DFT results

orthorhombic K2C2O4 [Pbam, No. 55] / DFT (r2SCAN) / elastic constant (C44) 5.2 GPa / elastic constant (C55) 1.8 GPa / elastic constant (C66) 26.9 GPa